surface-fluorinated monoclinic HfO₂(-111) (F areal density 18.3 nm⁻²), one impact of a neutral 25 eV Xe atom, θi = 0°, b = 1.14 Å from F at +1.0 Å and 1.30 Å from Hf at −0.5 Å relative to the top, T_slab = 0 K, at max force on the projectile by PBEsol on r2SCAN geometries (remark: not checked against measurements; one trajectory, not a mean) -> potential energy change ΔE_pot from the resting slab and far-off projectile 10.93 eV
α-quartz SiO₂(0001) with 9.7 geminal silanols per nm² after 9.7 OH per nm² were exchanged for F, one impact of a neutral 25 eV Ar atom, incident at 0° to the surface normal, trajectory 1.19 Å from F (height 1.3 Å above the top) and 1.39 Å from a top-level Si, 0 K slab, snapshot at peak projectile force by PBEsol on r2SCAN geometries (remark: not checked against measurements; one trajectory, not a mean) -> potential energy change ΔE_pot from the resting slab and far-off projectile 4.85 eV
restructured form of amorphous Al₂O₃ with F, one impact of a neutral 50 eV Ar atom, normally incident, offset 0.1 Å from the centre of the widest interatomic gap at the top, straight-line path 0.39 Å from the Al 1.4 Å below the top and 1.55 Å from the O 0.9 Å below the top, Ts = 0 K, at maximum projectile force by PBEsol on r2SCAN geometries (remark: not checked against measurements; one trajectory, not a mean; a learned potential made the glass) -> potential energy change ΔE_pot from the resting slab and far-off projectile 24.55 eV
unsupported monolayer graphene, one impact of a neutral 5 eV F atom, incident along the normal, aimed at a point 0.1 Å from the highest C atom, on a line that passes 0.10 Å from C at the top and 1.36 Å from C at the top, slab at 0 K, at the moment of the greatest force on the projectile by RPBE on r2SCAN geometries (remark: not checked against measurements; one trajectory, not a mean) -> potential energy change ΔE_pot from the resting slab and far-off projectile 3.59 eV
bare anatase TiO2(101), one impact of a neutral 25 eV Ar atom, normal incidence, aimed 0.1 Å from the highest Ti atom, on a line passing 1.58 Å from O at the top and 0.10 Å from Ti 0.9 Å below the top, slab at 0 K, at the moment of greatest force on the projectile by PBEsol on r2SCAN geometries (remark: not checked against measurements; one trajectory, not a mean) -> potential energy change ΔE_pot from the resting slab and far-off projectile 14.77 eV
clean Mo(110) surface, one impact of a neutral 25 eV Ne atom, normal incidence, impact line 0.87 Å from a top Mo atom and 0.84 Å from another Mo atom 2.1 Å below the top, slab at 0 K, at peak force on the projectile by r2SCAN+rVV10 on r2SCAN geometries (remark: not checked against measurements; one trajectory, not a mean) -> potential energy change ΔE_pot from the resting slab and far-off projectile 15.74 eV
clean W(110) surface, one impact of a neutral 25 eV Xe atom, arriving at 90° to the surface plane, directed at a point 0.1 Å from the highest tungsten atom, line of approach 0.10 Å from top W and 1.48 Å from W 2.1 Å down from the top, target at 0 K, as the force on the impinging particle reaches its maximum by r2SCAN+rVV10 on r2SCAN geometries (remark: not checked against measurements; one trajectory, not a mean) -> potential energy change ΔE_pot from the resting slab and far-off projectile 15.80 eV
bare amorphous InGaZnO₄, one impact of a neutral 5 eV H atom, normal incidence, aimed 0.1 Å from the highest In atom, on a line passing 1.69 Å from O at the top and 0.10 Å from In 1.2 Å below the top, slab at 0 K, at the moment of greatest force on the projectile by PBEsol on r2SCAN geometries (remark: not checked against measurements; one trajectory, not a mean; a learned potential made the glass) -> potential energy change ΔE_pot from the resting slab and far-off projectile 4.63 eV
pristine TiN(100), one impact of a neutral 35 eV Ar atom, at normal incidence, lateral offsets 1.08 Å from N at the top and 1.12 Å from Ti 0.2 Å down from the top, surface at 0 K, at F_max on the projectile by PBEsol on r2SCAN geometries (remark: not checked against measurements; one trajectory, not a mean) -> potential energy change ΔE_pot from the resting slab and far-off projectile 16.81 eV
single free-standing layer of hexagonal BN, one impact of a neutral 5 eV Cl atom, incident along the normal, on a line that passes 0.71 Å from B at the top and 0.73 Å from N at the top, slab at 0 K, at the moment of the greatest force on the projectile by RPBE on r2SCAN geometries (remark: not checked against measurements; one trajectory, not a mean) -> potential energy change ΔE_pot from the resting slab and far-off projectile 3.07 eV
Cl-passivated 2×1 Ge(100) surface with each dimer atom capped by a single Cl, one impact of a neutral 25 eV Ar atom, impinging normally, impact parameters 0.71 Å (Ge, 2.6 Å below the top) and 1.29 Å (Ge, 4.0 Å below the top), slab 0 K, at the peak-force instant for the projectile by DFT (r2SCAN) (remark: not checked against measurements; one trajectory, not a mean) -> potential energy change ΔE_pot from the resting slab and far-off projectile 17.67 eV
monolayer of WSe2, one impact of a neutral 25 eV Ar atom, incident along the normal, aimed at a point 0.1 Å from the highest atom, which is Se, on a line that passes 0.10 Å from Se at the top and 1.81 Å from W 1.7 Å below the top, slab at 0 K, at the moment of the greatest force on the projectile by RPBE on r2SCAN geometries (remark: not checked against measurements; one trajectory, not a mean) -> potential energy change ΔE_pot from the resting slab and far-off projectile 17.77 eV
Si(100)-(2×1), with one H on each dimer atom, after adding 5.1 HF per nm², one impact of a neutral 25 eV Ar atom, θi = 0°, b = 1.55 Å from F at +0.4 Å and 1.44 Å from Si at −0.5 Å relative to the top, T_slab = 0 K, at max force on the projectile by DFT (r2SCAN) (remark: not checked against measurements; one trajectory, not a mean) -> potential energy change ΔE_pot from the resting slab and far-off projectile 4.23 eV
clean Cu(111) surface, one impact of a neutral 25 eV Kr atom, incidence along the surface normal, lateral distance 0.71 Å to one Cu at the top and 1.90 Å to another Cu at the top, slab temperature 0 K, at peak projectile force by RPBE on r2SCAN geometries (remark: not checked against measurements; one trajectory, not a mean) -> potential energy change ΔE_pot from the resting slab and far-off projectile 12.23 eV